intermetallic ScMg₂Pt [Fm3̄m]
functional: DFT (r2SCAN)
formation energy: -0.5 eV/atom

TiMo8 [I4/mmm]
functional: DFT (r2SCAN)
formation energy: -0.1 eV/atom